First-principles data

We ran r2SCAN+rVV10 on R-3m Sb(01-15) on P21/c La2Si2O7(100) (remark: this method failed a lab check: work of separation) and found that its W_sep is 0.33 J/m^2. When antimony(0001) in contact with tantalum nitride (11−20) (ε-TaN type) is calculated with r2SCAN+rVV10, the W_sep is 0.42 J/m^2, the work of adhesion (lesser of the work of separation and twice the metal surface energy) is 0.42 J/m^2, the contact angle θ is 66 ° and the equilibrium interfacial distance d0 is 2.90 Å. When Co(0001) on CaZrO3(001) (orthorhombic perovskite structure) is calculated with r2SCAN+rVV10 (remark: this method failed a lab check: a work of adhesion's change between two substrates), the W_sep is 1.41 J/m^2, the work of adhesion (lesser of the work of separation and twice the metal surface energy) is 1.41 J/m^2 and the contact angle θ is 117 °. We ran r2SCAN+rVV10 on the orthorhombic Pd3S(001)/orthorhombic gold(III) oxide (110) interface (remark: this method failed a lab check: work of separation) and found that its W_sep is 2.26 J/m^2. When gold(111) in contact with ζ-Fe2N-structured dimolybdenum carbide (111) is calculated with r2SCAN+rVV10, the W_sep is 2.84 J/m^2, the work of adhesion (lesser of the work of separation and twice the metal surface energy) is 2.45 J/m^2, the contact angle θ is 0 ° and the equilibrium interfacial distance d0 is 1.67 Å. We ran r2SCAN+rVV10 on I-42d AgAlTe2(101) on P21/m HfSe3(001) and found that its W_sep is 0.18 J/m^2, its minimum interfacial distance is 2.86 Å and its dipole-induced potential shift at the interface is 0.02 eV. When palladium(001) in contact with matlockite-structured lanthanum oxychloride (001) is calculated with r2SCAN+rVV10 (remark: this method failed a lab check: a work of adhesion's change between two substrates), the W_sep is 0.76 J/m^2, the work of adhesion (lesser of the work of separation and twice the metal surface energy) is 0.76 J/m^2 and the contact angle θ is 129 °. We ran r2SCAN+rVV10 on the zircon-type zirconium silicate (100)/zinc-blende zinc telluride (110) interface and found that its W_sep is 0.73 J/m^2, its minimum interfacial distance is 2.04 Å and its dipole-induced potential shift at the interface is -0.19 eV. When the cubic TiW(110) [bcc (110)]/tetragonal MgAs4(100) interface is calculated with r2SCAN+rVV10 (remark: this method failed a lab check: work of separation), the W_sep is 2.28 J/m^2. We ran r2SCAN+rVV10 on Pa-3 MgTe2(110) on Ibam Ba2ZnAs2(010) and found that its W_sep is 0.86 J/m^2, its minimum interfacial distance is 2.57 Å and its dipole-induced potential shift at the interface is 1.91 eV. When the anti-ThCr2Si2-type Gd2BiO2(001)/α-SrTa2O6(100) interface is calculated with r2SCAN+rVV10 (remark: this method failed a lab check: work of separation), the W_sep is 1.60 J/m^2. We ran r2SCAN+rVV10 on the rhombohedral alumina(0001)/triclinic In4Sn3O12(001) interface and found that its W_sep is 1.90 J/m^2, its minimum interfacial distance is 1.77 Å and its dipole-induced potential shift at the interface is 0.47 eV.